First-principles data

Ca$_2$MgCu$_2$ (P$\bar{3}$m1), Mg-site Cd, 1 in every 6 substituted | DFT (LDA) (remark: doubtful: it includes the strain energy of another functional's geometry) | ΔE$_{sub}$ -0.23 eV
MgZn$_2$O$_3$ (P2$_1$/m), Zn-site Cd (site 2 of 2), 1 in every 8 substituted | MACE-MPA-0 (machine-learned potential) | ΔE$_{sub}$ 1.09 eV
SnS2 (I41/amd), Ge substituting for S, 1 in 16 | MACE-MPA-0 (machine-learned potential) | ΔE$_{sub}$ 2.06 eV
SnGe$_4$Si (Pm), Sn-site Pb (next to 3 Ge and 1 Si), 1 in every 4 substituted | DFT (PBEsol) | ΔE$_{sub}$ 0.68 eV